Task: estimate the vdW-DF-cx result for a chlorine substitutional on selenium (site 2 of 10) in a sheet of ordered Hf0.6Zr0.2Ti0.2Se2 (1 in 20).
Answer: work function 5.15 eV

Q: What does AM05 give for a neutral nickel-on-copper antisite defect in intermetallic NiAgCu2 (P4/mmm) (32-atom cell)?
A: The density of states within about 0.4 eV of the Fermi level is 0.792 states/eV per atom.

Q: What does SOGGA give for a boron substitutional on carbon in ordered Ta2Ga0.5Al0.5C (P-6m2) (1 in 8) (remark: doubtful: it includes the strain energy of another functional's geometry)?
A: The substitution energy is 0.18 eV.

Task: estimate the vdW-DF3-opt2 result for a (110) film of MoIr (about 10 Å thick ({100} on the underlying cubic axes), with Rh for the outermost Ir).
Answer: work function 4.73 eV

Q: What does DFT (LDA) give for intermetallic MgMnRhPt (F-43m)?
A: The net moment is 1.04 μB/atom.

Task: estimate the HSE03 result for the (100) surface of Mg5In (Amm2) (4.8 Å film) (remark: doubtful: it includes the strain energy of another functional's geometry).
Answer: surface energy 0.73 J/m2

Q: What does DFT-PBEsol give for a gallium substitutional on indium (site 4 of 6) in In6NP3As2 (Cm) (16.7% Ga)?
A: The lattice constant a is 14.94 Å, the lattice constant b is 4.206 Å, the lattice constant c is 9.740 Å, the mean distance from the doped site to its 4 nearest neighbours is 2.502 Å and the change in volume per atom is 0.529 %.

Q: What does DFT-PBEsol give for a (10-11)-oriented slab of intermetallic PtAg (about 9 Å thick ({20-21} on the underlying hexagonal axes), with Au for the outermost Ag)?
A: The work function is 5.22 eV.